DFT results

Compound  Symmetry  Theory  Cell volume per atom [A^3/atom]
V4AgAuS8  Cm  PBEsol  18.3